ZrTiTe4 (C2/m), at 1 GPa | LAK | DOS near E_F (about ±0.2 eV): 0.304 states/eV per atom